Task: estimate the r2SCAN on HSE06 geometries result for B on Ga's site next to Ca on Ga's site in wurtzite GaN [P63mc] (charge 0, spin 1/2, about Cs symmetry, nucleus: Ga with 4 N at 1.88 to 1.96 Å, 1.96 Å from the atom with the most spin, mean of 2 alike) (remark: the isotropic part lacks core polarization; in a test radical the isotropic part was over 25% off the all-electron value).
Answer: gallium-69 contact hyperfine constant -101 MHz and anisotropic part (A∥ − a_iso)/2 of the ⁶⁹Ga hyperfine interaction -1.02 MHz